compound  space group  system  method  remark  result
ordered Hf0.5Zr0.5O2  #7  substitutional lanthanum on the hafnium site paired with substitutional scandium on the hafnium site, polar orthorhombic phase, Hf and Zr in alternate (001) planes, charge -1, spin 1/2, about C1 symmetry, nucleus: Hf with 7 O at 2.05 to 2.20 Å, 3.12 Å from the atom with the most spin  HSE06  this charge is never the stable one  local spin population from Voronoi analysis -0.006 electrons; d contribution to the site's PAW-sphere spin magnetisation -0.005 electrons
a-SiO2 (4.1 OH/nm²)  -  band of the Si-O stretch of O bonded to Hf and Si (the lower in wavenumber of 2 such; one mode per cell) at the reacting site after the step O-H* + O-Hf(OH)3* → (O)2Hf(OH)2* + H2O (earlier: HfCl4 binds at O-H and loses Cl as HCl, then H2O replaces the grafted group's Cl with OH, releasing HCl (three times)), cell area 1.5 nm²  r2SCAN+rVV10  not checked against measurements; one small patch, and a learned potential made the glass; the product may have lower forms  out-of-plane IR intensity per cell 12 km/mol
bare Cu(111) slab  -  adsorbed product of the step N2H4 → NH2* + NH2* (N2H4 dissociates at its N-N bond), adsorbate coverage of 1.14 per nm²  r2SCAN on r2SCAN+rVV10 geometries  the product may have lower forms  work function (WF) of the surface with the adsorbed species 4.04 eV
amorphous gallium-zinc oxide (5:1 Ga:Zn)  -  Ga atom (with a share of the trapped electrons; neighbours O at 1.88, 1.95 and 1.97 Å; nearest metal Ga at 2.41 Å; 2.88 Å from the defect) at interstitial H (charge -1; as a hydroxyl; nearest metals Ga at 2.5 Å, Zn at 2.5 Å, Ga at 2.6 Å, Ga at 2.7 Å and Ga at 2.9 Å)  HSE06 ΔSCF on r2SCAN geometries  not checked against measurements; a learned potential made the glass; metals trap two of the electrons; without the cell's charged background, about 0.2 eV higher per unit of positive charge  XPS chemical shift ΔEb of the Ga 2p level relative to its mean in the defect-free film -0.44 eV
Si0.5Ge0.5(100)-(2×1), with one H on each dimer atom, then modified (H replaced by F: 6.5 per nm²)  -  recoil ejection of F from the surface, kick along the outward normal to the F atom, which has 1 F-Si bond to the surface and is outermost, 1.22 nm² cell at 0 K  r²SCAN  -  bond length d_F–Si to the substrate before the impulse 1.58 Å; initial Bader charge of the F recoil atom -0.83 e
oxygen-vacancy–sulfur complex near the interface of an amorphous La2O3 film on amorphous SiO2  -  0.5 angstroms inside the La2O3 (amorphous) from interface 1  r²SCAN  one site in one model; not checked against measurements  energy required to remove the S atom to a free neutral atom at fixed defect charge +1 4.14 eV; energy required to remove the S atom to a free neutral atom at fixed defect charge 0 5.40 eV; binding energy of S relative to a free S atom (positive if bound), Fermi level at midgap of amorphous La2O3 5.40 eV
SiHI2* → SiI2* + H* on O-precovered, Si-terminated Mo3Si(110) (5.9 O/nm²)  -  surface cell area 1.35 nm²  rev-vdW-DF2  not checked against measurements; the layer rearranges into a higher form than its reference, and a lower one may exist; an adsorbed state may be short-lived  reaction energy for separately adsorbed reactants and products 0.55 eV
step cyclo[C(CH3)(SiH2)CHCHCHCH]* → (C5H4CH3)* + SiH2* on Si-terminated HfSi(210) (axes b < c < a)  -  -  rev-vdW-DF2  this method missed its lab check  barrier height from the adsorbed reactant to the transition state 0.37 eV
wet-etch step in which H3PO4 in water breaks the Ge-O bond of Ge(OH)3-OSiH3 (cluster model of the oxide formed on SiGe)  -  6 additional explicit H₂O, etchant at 1 mol L⁻¹, alternative pathway (associative) rather than the lowest found  PBE0-D3(BJ)/SMD//B3LYP-D4  this method missed its lab check  Gibbs free energy barrier at 25 °C (largest rise from the reactants or any preceding minimum) 49.7 kJ/mol
freestanding HfO2 membrane with (011) faces and 8 cation layers, derived from the polar oIII polymorph (Pca2_1)  -  polarization along c, H2O adsorbed on both sides, 3 per side per 37 Å² surface cell  r2SCAN+rVV10  not checked against measurements; the bare film is only metastable; sensitive to the arrangement of H  ionisation energy minus that of the adsorbate-free film (taken from the bulk valence band edge, mean of both sides) 0.33 eV
amorphous phase of In-Ga-Zn-O with 1:4:1 cation stoichiometry  -  O atom (bonded to 1 In and 2 Ga; 3.60 Å from the defect) at interstitial H (charge +1; as a hydroxyl; nearest metals Zn at 2.4 Å, Ga at 2.6 Å, In at 2.7 Å, Ga at 2.9 Å and Ga at 3.3 Å)  r²SCAN  not checked against measurements; a learned potential made the glass; without the cell's charged background, about 0.2 eV higher per unit of positive charge; with the core hole its sign may differ  initial-state chemical shift of the O 1s binding energy from its mean in the defect-free film -0.27 eV; initial-state O 1s core-level binding energy shift relative to the same atom in the defect-free structure 0.09 eV
conversion of [B(C2H3O2)(OH)2] to [B(C2H3O2)2(OH)(H2O)] by uptake of one C2H4O2 molecule in water  -  ligand, in any protonation state: acetate  DLPNO-CCSD(T)/CBS//B3LYP-D4 plus ωB97M-V/SMD solvation with no outer waters  not checked against measurements, and ωB97M-V/SMD's mean absolute error on binding constants is 9.3 log units  log_10 K (25 °C) -7.7
Ta/β-Si3N4(0001) (single adatom, clean surface)  -  -  transition-state theory on PBEsol with r2SCAN+rVV10's prefactor  the same calculation in r2SCAN+rVV10 missed its lab check on barriers; the surface is metastable, as it has a lower form  per-path rate constant for hopping in the lowest-barrier direction at 25 °C 2.1e-49 s⁻¹; per-path rate constant for hopping in the lowest-barrier direction at 100 °C 4.5e-37 s⁻¹; per-path rate constant for hopping in the lowest-barrier direction at 250 °C 4.9e-23 s⁻¹; per-path rate constant for hopping in the lowest-barrier direction at 400 °C 3e-15 s⁻¹
tetragonal ordered Mg0.5Zn0.5Se  #115  substitutional arsenic on the selenium site, ordered compound, μi set to the pure elements  r2SCAN+rVV10 with HSE06 band edges  not checked against measurements  formation energy with the Fermi level at midgap 2.38 eV; equilibrium charge state for a mid-gap Fermi level -1 e
a-Ti72B18N10  -  melt-and-quench method  r2SCAN on PBEsol geometries  a learned potential made the glass  density of states at the Fermi level 0.87 states/(eV atom)
first intermediate in the aqueous cleavage of the Si-N bond of SiF3-N(SiH3)2 (a cluster model of silicon nitride) by acetic acid  -  3 further explicit waters, etchant at 1 mol/L, associative path; at this point: adduct  B3LYP-D4/C-PCM  -  internuclear distance of the scissile Si–N bond to the leaving group 1.728 Å; d(Si–O) of the new bond 1.719 Å; ∠(new ligand–central atom–leaving group) 122 °
polar Pca2₁ HfO2 with cation-site fractions of 6.25% Y and 6.25% V  -  fully relaxed, one Hf28Y2V2O64 special quasirandom structure (SQS), single-domain, x_1 along the long axis and x_3 along P, with P referenced to fluorite  PBEsol  not checked against measurements  elastic stiffness constant C44 77 GPa; elastic stiffness constant C55 67 GPa; elastic stiffness constant C66 95 GPa
InSb (F-43m) with Tl on 3.12% of the In sites (4.5×10²⁰ cm⁻³)  -  periodic array of neutral dopants, at the undoped r2SCAN+rVV10 lattice, no spin-orbit coupling  HSE06 on r2SCAN geometries  this method missed its lab check  calculated bandgap shift upon doping, measured between the host-like band edges -0.056 eV
amorphous gallium-zinc oxide (2:1 Ga:Zn)  -  Ga atom (bonded to 4 O at 1.83 to 1.87 Å) (the 2nd highest in coupling of 3 such), non-defective cell, melt-quench realization 6  LAK on r2SCAN geometries  such values missed their lab check; a learned potential made the glass  ⁷¹Ga quadrupole coupling C_Q (eQV_zz/h) -11.3 MHz
amorphous indium-gallium oxide (1:1 In:Ga)  -  O atom (bonded to 3 In; 2.99 Å from the defect) at interstitial H (charge +1; as a hydroxyl; nearest metals In at 2.5 Å, Ga at 2.7 Å, In at 2.7 Å, In at 2.8 Å and Ga at 2.9 Å)  r²SCAN  such values missed their lab check; a learned potential made the glass  ¹⁷O QCC (C_Q) 4.40 MHz; EFG tensor asymmetry 0.40
alpha-quartz GeO2  P3121  Be on Ge's site, in the growth that favours it most, with chemical potentials relative to the elements of -4.99 eV for Be and -3.08 eV for Ge  r2SCAN with HSE06 band edges  not checked against measurements  energy of formation for net charge 0 with the electron chemical potential at the VBM 4.79 eV; energy of formation for net charge -2 with the electron chemical potential at the VBM 10.23 eV
c-boron nitride  -  interstitial hydrogen atom paired with an interstitial hydrogen atom, charge +1, spin 1/2, about C3v symmetry, nucleus: N with 4 B at 1.51 to 1.57 Å, 3.07 Å from the atom with the most spin, mean of 3 alike  HSE06  this charge is never the stable one  principal component of A(¹⁴N) with the smallest absolute value 5.86 MHz; intermediate-magnitude principal value of the ¹⁴N hyperfine tensor 5.88 MHz; principal ¹⁴N hyperfine coupling constant of largest magnitude 8.39 MHz; core polarisation term of the ¹⁴N isotropic HFCC -0.60 MHz
the reaction PH* → H* + P* on Al-terminated NiAl(100)  -  -  optB88-vdW//rev-vdW-DF2  not checked against measurements  reaction energy for separately adsorbed reactants and products -0.68 eV
an extra He atom in amorphous Ti42Si8N50  -  in one cell, at the highest saddle of the easiest endless path, with nearby atoms Ti 1.96, N 2.17, N 2.25 Å away, without zero-point energy  RPBE on rescaled r2SCAN geometries  not checked against measurements; a cell of the glass isn't fully settled; the settled glass's own saddles weren't calculated, which makes the barrier unsure; for H in metallic glasses such barriers are mostly above the measured ones; a learned potential made the glass  solution energy plus diffusion barrier per atom, from He gas 2.02 eV